AgAsSe2 [P21/c] by DFT-r2SCAN -> mass density 5.93 g/cm³, energy above the convex hull of competing phases 30 meV per atom, cohesive energy of the solid 2.82 eV/atom
Na5Sm2NbO8 [P2/m] by DFT-HSE06 -> mass density 4.86 g/cm³, energy above the convex hull of competing phases 36 meV per atom